First-principles data

(1 1 0)-oriented TiAu2Cu surface (P4/mmm), slab thickness = 6.3 Å | DFT-r2SCAN | D(E) averaged from about 0.2 eV below to about 0.2 eV above EF 0.507 states/eV per atom | DOS spin polarization near EF 24.92 % | maximum local spin moment 0.989 μ_B
(0 1 0)-oriented K2CdSbH surface (P2_1/m), slab thickness = 4.8 Å | mBEEF | ionization potential (IP) 3.27 eV
LuNbN2 (P6_3/mmc), neutral niobium vacancy defect (Vac_{Nb}), 32-atom supercell | mBEEF | theoretical E_LUMO − E_HOMO 0.000 eV
(0 1 0)-oriented LaPdZn2Si surface (Imm2), slab thickness = 8.6 Å | DFT-r2SCAN | work function Φ 3.47 eV
(11-20)-oriented Sc4IrCoNi2 surface (R-3m), slab thickness = 11.1 Å | DFT-PBEsol | work function Φ 3.85 eV
IrSn2 (Fm-3m), bismuth-for-tin substitution (Bi_{Sn}), 1 out of 16 | AM05 (remark: doubtful: it includes the strain energy of another functional's geometry) | ΔE_sub 0.58 eV
BaMg2S3 (Immm), (010) surface, 7.7 Å film | DFT-HSE06 | EA 2.54 eV
LuScS2Br2, I substituting for Br (next to 2 Lu) in a sheet, 1 in 12 | DFT-HSE06 | theoretical width of the largest electronic gap close to EF 3.390 eV | theoretical E_LUMO − E_HOMO 3.390 eV
NaH2S2O4 (C2), arsenic-for-sulfur substitution (As_{S}) (2-fold site), 1 out of 8 | DFT-PBEsol | net μ_spin per cell 1 μ_B | maximum local spin moment 0.350 μ_B
MgIr2Zn6 (R-3m), (11-20) surface, 3.6 Å film | DFT-r2SCAN (remark: doubtful) | D(E) averaged from about 0.2 eV below to about 0.2 eV above EF 0.399 states/eV per atom
TaNb3W4 (I4mm) | MS0 | E_f -0.06 eV/atom
Al2YBiO6 (Cm) | MS1 (remark: doubtful: it includes the strain energy of another functional's geometry) | E_f -2.70 eV/atom
Zr2Nb2C3 (R-3m) | MACE-MPA-0 (machine-learned potential) | E_f -0.64 eV/atom
(1 1 0)-oriented TaNb4Ru5 surface (P4/m), slab thickness = 10.1 Å | HISS (remark: doubtful: it includes the strain energy of another functional's geometry) | E_surf 2.63 J/m²
Tl3NbS4 (I-43m), Hg substituting for Tl, 8.33% Hg | HISS | theoretical width of the largest electronic gap close to EF 1.121 eV | theoretical E_LUMO − E_HOMO 0.980 eV | net μ_spin per cell 1 μ_B | maximum local spin moment 0.375 μ_B; vs experimental value: undoped Tl3NbS4 (I-43m): optical gap 2.5 eV (optical transmittance edge)
In4AlP4As (I-4m2) | PET-OMat-S (machine-learned potential) | C44 43.01 GPa | Hill-averaged Poisson ratio 0.270 | Vickers hardness HV from an empirical formula 4.968 GPa | longitudinal sound velocity vl (polycrystalline) 4.860 km s⁻¹ | polycrystalline shear wave velocity 2.730 km s⁻¹ | θD from the mean sound velocity 306.2 K
Cd6MgZnS8 (Pm) | DFT-r2SCAN | conduction-band effective mass 0.18 mₑ
Tl2InN3O6 (C2) | vdW-DF | V/N 18.5 Å^3/atom
(1 0 0)-oriented Sc4SiPS2 surface (I-4m2), slab thickness = 7.9 Å | DFT-r2SCAN | work function Φ 3.55 eV
(0 0 1)-oriented Na5InS4 surface (P2_1/m), slab thickness = 15.6 Å | HISS | theoretical electronic band gap 3.67 eV
LuPdAs (P31m), neutral palladium-on-lutetium antisite defect (Pd_{Lu}), 27-atom supercell | DFT-HSE06 | theoretical E_LUMO − E_HOMO 0.000 eV
MoSi2-type Ti2Pd (I4/mmm), tantalum-for-titanium substitution (Ta_{Ti}), 1 out of 18 | DFT-HSE06 | D(E) averaged from about 0.4 eV below to about 0.4 eV above EF 0.504 states/eV per atom
filled beta-Mn-type Mo3Pt2N | DFT-r2SCAN | cell length a 6.853 Å
(0 1 0)-oriented Fe2Co2Al7 surface (C2/m), slab thickness = 7.4 Å | PBEsol+DMFT | largest paramagnetic-state d-shell local moment at long times 0.679 μ_B | largest instantaneous d-shell moment m_inst 1.778 μ_B | quasiparticle mass enhancement 1/Z 1.769